{"formula": "intermetallic Rh5CoAl4", "case": "thin film exposing the (110) face, ~8 Å thick", "xc": "DFT-HSE06", "average DOS within approximately ±0.2 eV of the Fermi level [states/eV per atom]": 0.319, "DOS spin polarization near EF [%]": -3.49, "highest spin moment of any atom [Bohr magnetons]": 2.499}
{"formula": "intermetallic TiPt3Cu2", "sg": "P2/m", "xc": "MS-PBEl", "average DOS within approximately ±0.4 eV of the Fermi level [states/eV per atom]": 0.402}
{"formula": "Mg2BaTe2S", "sg": "Imm2", "xc": "mBEEF", "calculated band gap [eV]": 1.69}
{"formula": "Cs2TlAs", "sg": "P21/m", "case": "(010) surface, 9.9 Å film", "xc": "PET-OMat-S (machine-learned potential)", "surface formation energy [J/m²]": 0.15}
{"formula": "platinum telluride Pt2Te", "sg": "C2/m", "xc": "MGGAC", "average DOS within approximately ±0.4 eV of the Fermi level [states/eV per atom]": 0.417}
{"formula": "(110)-oriented intermetallic ScAuZnIn surface", "sg": "F-43m", "case": "d_slab = 11.7 Å", "xc": "DFT-PBEsol", "surface formation energy [J/m²]": 1.03}
{"formula": "Mn5Si3-type pentatitanium trisilicide", "case": "Pb atom occupying a Ti lattice site (PbTi) (8-fold site), 1 in every 30 substituted", "xc": "DFT-r2SCAN", "substitutional energy [eV]": 4.49}
{"formula": "intermetallic CaMgGa2", "sg": "P4/mmm", "case": "Al atom occupying a Ga lattice site (AlGa), 1 in every 16 substituted", "xc": "DFT-r2SCAN", "average DOS within approximately ±0.4 eV of the Fermi level [states/eV per atom]": 0.300}
{"formula": "calcium lanthanum selenide Ca4LaSe5", "sg": "I4/mmm", "xc": "DFT-r2SCAN", "mean atomic volume [Å3/atom]": 26.7}
{"formula": "intermetallic Ti4IrAu", "sg": "P4/mmm", "xc": "r²SCAN+SOC", "remark": "doubtful: it includes the strain energy of another functional's geometry", "formation energy from the elements [eV/atom]": -0.59}
{"formula": "Hf2V2C3", "sg": "C2/m", "case": "(001) surface, 10.0 Å film", "xc": "HISS", "net spin moment [μB per atom]": 0.23}
{"formula": "cadmium mercury telluride CdHgTe2", "sg": "I-42d", "case": "Au atom occupying a Cd lattice site (AuCd), 1 in every 8 substituted", "xc": "DFT-r2SCAN", "unit-cell edge length a [Å]": 6.558, "lattice constant c [Å]": 13.02, "average distance from the impurity site to the 4 nearest atoms [Å]": 2.731, "relative change in mean atomic volume [%]": -1.167}
{"formula": "AgCu3Si2S2Se4", "sg": "P1", "xc": "PET-OMAD-S (machine-learned potential)", "isotropic shear modulus μ (Hill approximation) [GPa]": 25.01, "Young's modulus (Voigt–Reuss–Hill average) [GPa]": 67.02, "highest zone-center phonon frequency of the computed cell [cm^-1]": 444.8, "formation energy referenced to the Cmc21 phases of Cu2SiSSe2 and Ag2SiSSe2 [meV per atom]": 7.561, "polycrystalline Poisson's ratio ν (Hill average)": 0.340, "polycrystalline longitudinal sound velocity [km s⁻¹]": 4.489}
{"formula": "Ba2Au4In3Sb", "sg": "P-4m2", "xc": "DFT-r2SCAN", "unit-cell edge length a [Å]": 4.983, "lattice constant c [Å]": 10.77}
{"formula": "Ta4Nb4CN3", "sg": "P3m1", "case": "neutral N interstitial, 48-atom cell, from the pure elements", "xc": "DFT-HSE06", "remark": "doubtful: it includes the strain energy of another functional's geometry", "defect formation energy [eV]": -1.28}
{"formula": "Ni5Pt4", "sg": "I4/mmm", "xc": "DFT-PBEsol", "formation energy from the elements [eV/atom]": -0.06}
{"formula": "Sn2Cd2AsP3", "sg": "Fmm2", "xc": "MS-PBEl", "mean atomic volume [Å3/atom]": 26.6}
{"formula": "Ga6AsSb5", "sg": "R3", "case": "Si substituting for Ga (site 4 of 4), 1 in 12", "xc": "DFT-r2SCAN", "substitutional energy [eV]": 1.50}
{"formula": "(100)-oriented intermetallic RhPtNi2 surface", "sg": "I-4m2", "case": "d_slab = 7.3 Å", "xc": "TASK", "average DOS within approximately ±0.2 eV of the Fermi level [states/eV per atom]": 1.152, "DOS spin polarization near EF [%]": -69.71, "highest spin moment of any atom [Bohr magnetons]": 1.209}
{"formula": "scandium aluminum nitride Sc6AlN7", "sg": "C2/m", "case": "(100) slab, d_slab = 9.8 Å", "xc": "SevenNet-l3i5+D3(BJ) (machine-learned potential)", "surface formation energy [J/m²]": 2.18}
{"formula": "trirutile VTa2O6", "case": "Se atom occupying an O lattice site (Se_O) (site 2 of 2), 1 in every 24 substituted", "xc": "DFT-r2SCAN", "remark": "not the ground state", "unit-cell edge length a [Å]": 4.833, "lattice constant c [Å]": 9.215, "average distance from the impurity site to the 3 nearest atoms [Å]": 2.395, "relative change in mean atomic volume [%]": 3.726}
{"formula": "Al2O3", "sg": "Cm", "case": "neutral O vacancy (2-fold site), 30-atom cell, O-rich", "xc": "DFT (LDA)", "remark": "doubtful: it includes the strain energy of another functional's geometry", "defect formation energy [eV]": 5.98}
{"formula": "intermetallic Mg2ScAu4Al", "sg": "R-3m", "case": "neutral Sc vacancy (VSc), 32-atom cell, chemical potentials of the pure elements", "xc": "PET-MAD-S 1.6 (machine-learned potential)", "defect formation energy [eV]": 2.44}
{"formula": "ZrTi5", "sg": "P-62m", "case": "(10-10) surface, 8.9 Å film", "xc": "DFT-PBEsol", "average DOS within approximately ±0.2 eV of the Fermi level [states/eV per atom]": 1.509}
{"formula": "(110)-oriented intermetallic MgNbRuAl surface", "sg": "F-43m", "case": "d_slab = 8.8 Å", "xc": "HISS", "remark": "doubtful: it includes the strain energy of another functional's geometry", "surface formation energy [J/m²]": 2.19}
{"formula": "indium gallium antimonide In5GaSb6", "sg": "C2", "case": "(100) slab, d_slab = 20.5 Å", "xc": "TM", "electron affinity (EA) [eV]": 4.06}
{"formula": "GaCdNO", "sg": "Pca21", "xc": "DFT (LDA)", "remark": "doubtful: it includes the strain energy of another functional's geometry", "formation energy from the elements [eV/atom]": -0.96}
{"formula": "lithium magnesium platinum antimonide LiMgPtSb", "sg": "F-43m", "case": "(110) slab, d_slab = 4.6 Å", "xc": "r²SCAN+rVV10", "WF [eV]": 3.55}
{"formula": "PbCo2Ir2GeO12", "sg": "P31m", "xc": "DFT-PBEsol", "calculated band gap [eV]": 0.00}
{"formula": "intermetallic Sr3Cu4Al2", "sg": "C2/m", "xc": "DFT-r2SCAN", "average DOS within approximately ±0.4 eV of the Fermi level [states/eV per atom]": 0.473}
{"formula": "(110)-oriented intermetallic Pd4AuCu surface", "sg": "P4/mmm", "case": "d_slab = 11.7 Å", "xc": "DFT-HSE06", "average DOS within approximately ±0.2 eV of the Fermi level [states/eV per atom]": 0.566}
{"formula": "InSbGeTe4", "sg": "R3m", "case": "2D slab, 1 monolayer", "xc": "rev-vdW-DF2", "remark": "doubtful", "ionisation energy [eV]": 5.45}